According to PBEsol on HSE06 geometries, a complex of a substitutional W impurity at the Hf site and a substitutional Si impurity at the Hf site in ordered Hf$_{0.5}$Zr$_{0.5}$O$_{2}$ in Pc (polar orthorhombic phase, Hf and Zr in alternate (001) planes, charge +1, spin 1/2, about C1 symmetry, nucleus: Hf with 7 O at 2.02 to 2.29 Å, 3.75 Å from the atom with the most spin) (remark: hardly checked against measurements for such a metal; the isotropic part lacks core polarization) has an isotropic hyperfine coupling constant of ¹⁷⁷Hf of 4.89 MHz and a dipolar ¹⁷⁷Hf hyperfine coupling constant T (A∥ = a$_{iso}$ + 2T) of 0.51 MHz.
According to TASK, the oxygen interstitial (O_i) in the vicinity of the SiO$_{2}$–4H-SiC(1$\bar{1}$00) interface (d = 0.0 Å into 4H-SiC (interface 2), q = +1: 1 C + 1 Si bonded, q = -2: 2 Si bonded) (remark: one site in one model; its rebonding leaves an atom further out short of a bond; its depth differs with its charge; the same calculation in HSE06 missed its lab check) has an effective correlation energy U for defect charge q = 0 of 1.87 eV.
At the r²SCAN+rVV10 level, the reaction Si-CH3 + CH3OH → Si-OCH3 + CH4 of one molecule with one Si-CH3 bond in amorphous carbon-doped silicon oxide (SiCOH) with a methyl/Si molar ratio of one third (represented by Si$_{30}$C$_{10}$O$_{55}$H$_{30}$) (attack on Si bonded to 3 O and 1 C, cleaving one typical 1.84 Å bond to C that carries 3 H and 1 Si, at 109°, 111° and 112° to that bond) (remark: barely checked against measurements; the glass is a bond-switching model; probably about 0.2 eV too low, to judge by coupled cluster on molecules) shows a relative TS energy ΔE$_{TS}$ (w.r.t. the gas-phase reactant and guest-free glass) of 1.53 eV and an activation energy relative to the molecule's lowest-energy state next to the bond of 1.94 eV.
According to r²SCAN+rVV10, one NO molecule in borophosphosilicate glass (Si$_{28}$B$_{6}$P$_{4}$O$_{75}$, B:P:Si = 3:2:14) (at one cell's bottleneck, in a ring of 7 Si, 1 B, 1 P and 9 O atoms, centred 2.21 Å from the nearest atom of the undisturbed glass, closest contact N to B 2.52 Å, at the transition state) (remark: the glass is a bond-switching model; the search can miss sites where the gas takes an electron or reacts) has a net charge of the molecule from Bader analysis of -0.01 e, a ratio of the molecule's spin magnetic moment to its gas-phase value of 0.96, a molecular bond length of 1.164 Å, a max. atomic displ. (host atoms) of 0.44 Å and a glass deformation energy E$_{def}$ of 0.27 eV.
At the HSE06 (partly with r²SCAN force constants) + T-matrix and Boltzmann transport level, Fe on Ga's site in β-Ga2O3 in C2/m (octahedral Ga site, charge +1, 2 unpaired electrons, no free-carrier scattering, 1e20 defects/cm³, averaged over directions) (remark: the same calculation in r2SCAN missed its lab check on dopants that give free carriers; the defect's scattering is probably a little low; leaves out scattering by the defect's spin or reorientation; the change in the bonds probably reaches beyond the atoms calculated; probably a little high, from the phonon mesh) shows a drop in κ$_{lat}$ at T = 300 K of 4.8 % and a thermal resistivity increment ΔW (300 K) of 3.1 m K/kW.
According to PBE0-D3(BJ)//ωB97X-D3(BJ), the gas-phase dissociative electron attachment e⁻ + LaCp2H → LaCpH + Cp⁻ (remark: not checked against measurements) has a thermochemical threshold at 0 K of 2.49 eV.
At the rev-vdW-DF2 level, an ordered monolayer of the amine C10H6F17N (R-NH2 → RNH2*, R = 1H,1H,2H,2H-perfluorodecyl) on bare WC(0001), ending in W (2.73 molecules/nm², 1 per cell) shows a N$_{gauche}$ in the tails of 0 per cell, a mean molecule–substrate bond count of 1 per molecule and an adsorbate nitrogen to surface tungsten bond length of 2.34 Å.
At the HSE06 hybrid DFT level, Si on C's site next to interstitial F in 4H-SiC in P63mc (4H polytype, charge 0, spin 1/2, on the hexagonal site of C, about Cs symmetry, nucleus: F with 4 Si at 1.90 to 2.07 Å, part of the defect, 1.9 Å from the atom with the most spin) (remark: this charge is never the stable one; in a test radical the isotropic part was over 25% off the all-electron value) shows an a$_{iso}$(¹⁹F) of 350 MHz and a ¹⁹F axial hyperfine parameter (A∥ − a$_{iso}$)/2 of 142 MHz.